Computed values

Formula; System; Method; Remark; Result
bare (001) surface of monoclinic HfO₂; "C atom (in C2H5O; bonded to 3 H and C) of reacted Si(OEt)4 (split into C6H15O3Si (on Hf and O) and C2H5O (on Hf)), surface coverage 0.95 nm⁻²"; r²SCAN ΔSCF on r²SCAN+rVV10 geometries; "not checked against measurements; the surface is metastable, as it has a lower form; other products may be lower"; "ΔBE(C 1s) relative to the C bonded to 3 H and C in gaseous tetraethyl orthosilicate 0.10 eV; initial-state part of the C 1s shift (relative to C bonded to 3 H and C in gaseous Si(OEt)4) 1.22 eV; final-state (screening) part of the C 1s shift (relative to C bonded to 3 H and C in gaseous Si(OEt)4) -1.12 eV"
Si(111):Cl with a single Cl on every topmost Si atom; "C atom (in CH3; bonded to 3 H, and to Si of the surface) of reacted AlMe2(OiPr) (split into C4H10AlClO (with Cl from the slab, with no bond to the surface) and CH3 (on Si)), surface coverage 0.87 nm⁻²"; HSE06 ΔSCF on r²SCAN+rVV10 geometries; "not checked against measurements; other products may be lower"; C 1s BE shift from the gas-phase DMAI value for C with bonds to 3 H and Al -0.63 eV
low-cristobalite SiO₂ (101) facet carrying trimethylsilyloxy groups at 2.4/nm² and OH at 2.4/nm²; "C atom (in a molecule with no bond to the surface; bonded to 2 H and 2 C; one of 2 alike) of intact adsorbed BuOH, surface coverage 0.61 nm⁻²"; PBEsol ΔSCF on r²SCAN+rVV10 geometries; "not checked against measurements; one of several forms of this termination"; core-level C 1s binding-energy shift (relative to C bonded to 2 H and 2 C in gaseous BuOH, a mean over 2 such atoms) -1.08 eV
clean β-Si₃N₄(0001) slab; "C atom (bonded to H, 2 C and Pt; one of 2 alike) of intact adsorbed Pt(MeCp)Me3, surface coverage 0.67 nm⁻²"; r²SCAN ΔSCF on r²SCAN+rVV10 geometries; "not checked against measurements; the surface is metastable, as it has a lower form; partly dissociated, with a bond stretched by over 18%; at best metastable, as a reacted form is lower"; "core-level C 1s binding-energy shift (relative to C bonded to H, 2 C and Pt in gaseous Pt(MeCp)Me3, a mean over 2 such atoms) 0.03 eV; initial-state part of the C 1s shift (relative to C bonded to H, 2 C and Pt in gaseous Pt(MeCp)Me3, a mean over 2 such atoms) 1.29 eV; final-state (screening) part of the C 1s shift (relative to C bonded to H, 2 C and Pt in gaseous Pt(MeCp)Me3, a mean over 2 such atoms) -1.26 eV"
SiO₂ film on (112̄0)-oriented 4H-SiC; "C atom (bonded to 3 Si at 1.77 to 1.78 Å; 2.1 Å from the defect's centre; 2.0 Å into the 4H-SiC from the interface) at a Si vacancy (charge -3; spin moment 1 μB; 3.8 Å into the 4H-SiC from the interface) in a stack"; HSE06 ΔSCF; "atoms' shifts narrowly missed their lab check; one small model of the interface; the mean of any spin-split line"; C 1s chemical shift relative to the same atom in the absence of the defect -3.20 eV
adsorbate-free Ge(100) with buckled Ge-Ge dimers in a p(2×2) arrangement; "C atom (in C2H6N; bonded to 3 H and N; one of 2 alike) of the adsorbed product of the step Hf(NMe2)3* → Hf(NMe2)2* + NMe2* (earlier: Hf(NMe2)4 dissociates at its bond to NMe2), surface coverage 0.78 nm⁻²"; PBEsol ΔSCF on r²SCAN+rVV10 geometries; "not checked against measurements; the product may have lower forms"; core-level shift of C 1s, referenced to C bonded to 3 H and N in isolated Hf(NMe2)4, mean of 8 such atoms -0.83 eV
hydroxylated α-Al2O3(0001), with 15.3 bridging OH per nm²; "C atom (in C9H24N3Zr; bonded to 3 H and C; one of 3 alike) of the adsorbed product of the step O-H* + Zr(NEtMe)4 → O-Zr(NEtMe)3* + HNEtMe, coverage 0.73 per nm²"; HSE06 ΔSCF on r²SCAN+rVV10 geometries; "not checked against measurements; the product may have lower forms"; C 1s chemical shift with respect to C bonded to 3 H and C in TEMAZ vapor -1.36 eV
adsorbate-free W (110) facet; "C atom (bonded to H and 2 C, and to 2 W of the surface; one of 2 alike) of intact adsorbed aniline, surface coverage 0.88 nm⁻²"; r²SCAN ΔSCF on r²SCAN+rVV10 geometries; not checked against measurements; "core-level C 1s binding-energy shift (relative to C bonded to H and 2 C in gaseous aniline, C-C 1.39 Å, the higher in binding energy of 2 such, after adding the adsorbate-free surface's work function) -0.57 eV; initial-state part of the C 1s shift (relative to C bonded to H and 2 C in gaseous aniline, C-C 1.39 Å, the higher in binding energy of 2 such, after adding the adsorbate-free surface's work function) 2.31 eV; final-state (screening) part of the C 1s shift (relative to C bonded to H and 2 C in gaseous aniline, C-C 1.39 Å, the higher in binding energy of 2 such, after adding the adsorbate-free surface's work function) -2.88 eV"
hydroxylated monoclinic ZrO2(-111), with 4.5 bridging OH per nm²; "C atom (in C3H9NOZr; bonded to 2 H, N and C) of the adsorbed product of the step (O)2Zr(NEtMe)2* + H2O → (O)2Zr(NEtMe)(OH)* + HNEtMe (earlier: Zr(NEtMe)4 binds at O-H and loses NEtMe as HNEtMe, then the grafted group loses NEtMe as HNEtMe to another O-H), coverage 0.75 per nm²"; PBEsol ΔSCF on r²SCAN+rVV10 geometries; "not checked against measurements; the product may have lower forms"; core-level C 1s binding-energy shift relative to C bonded to 2 H, N and C in gaseous Zr(NEtMe)4 -0.47 eV
Ru(0001) with one fcc-bound H atom per top-layer Ru atom; "C atom (in CH4, which has no bond to the surface; bonded to 4 H) of reacted AlMe2(OiPr) (split into C4H10AlO (on Ru) and CH4 (with H from the slab, with no bond to the surface)), surface coverage 0.99 nm⁻²"; PBEsol ΔSCF on r²SCAN+rVV10 geometries; "not checked against measurements; other products may be lower; the hole is probably overscreened in this small cell"; C 1s core-level shift vs. C bonded to 3 H and Al in gaseous AlMe2(OiPr) (adsorbate-free surface work function added) -0.15 eV
pristine rutile TiO₂(110); "C atom (in C5HF6O2; bonded to H and 2 C) of reacted hexafluoroacetylacetone (enol) (split into C5HF6O2 (on Ti) and H (on O)), surface coverage 0.87 nm⁻²"; PBEsol ΔSCF on r²SCAN+rVV10 geometries; "not checked against measurements; other products may be lower"; C 1s core-level shift relative to C bonded to H and 2 C in gas-phase Hhfac -1.36 eV
bare, unpassivated (101̄0) AlN; "C atom (in CH3; bonded to 3 H, and to Al of the surface) of reacted AlMe2(OiPr) (split into C4H10AlO (on Al and N) and CH3 (on Al)), surface coverage 0.59 nm⁻²"; r²SCAN ΔSCF on r²SCAN+rVV10 geometries; "not checked against measurements; other products may be lower"; "C 1s BE shift from the gas-phase DMAI value for C with bonds to 3 H and Al -1.88 eV; initial-state part of the C 1s shift (relative to C bonded to 3 H and Al in gaseous AlMe2(OiPr)) -0.55 eV; ΔE_FS(C 1s) relative to C bonded to 3 H and Al in gaseous AlMe2(OiPr) -1.33 eV"
bare GaN(10-10); "C atom (in CH3Ga; bonded to 3 H and Ga) of reacted GaMe3 (split into CH3Ga (on Ga and N) and 2 × CH3 (on Ga)), coverage 1.01 per nm²"; r²SCAN ΔSCF on r²SCAN+rVV10 geometries; "not checked against measurements; other products may be lower"; "E_B(C 1s) − E_B(C 1s, C bonded to 3 H and Ga in gas-phase GaMe3) 0.18 eV; ΔE_IS(C 1s) vs. C bonded to 3 H and Ga in gaseous GaMe3 1.65 eV; ΔE_FS(C 1s) vs. C(3 H, Ga) in GaMe3(g) -1.47 eV"
bare a-InGaZnO₄; "C atom (in C6H18N3Si; bonded to 3 H and N; C-N 1.45 Å; one of 5 alike) of reacted SiH(NMe2)3 (split into C6H18N3Si (on O and Zn) and H (on Ga)), surface coverage 0.86 nm⁻²"; r²SCAN ΔSCF on r²SCAN+rVV10 geometries; "not checked against measurements; one small patch, and a learned potential made the glass; other products may be lower"; shift in carbon 1s binding energy from that of carbon bonded to 3 H and N in tris(dimethylamino)silane vapour 0.66 eV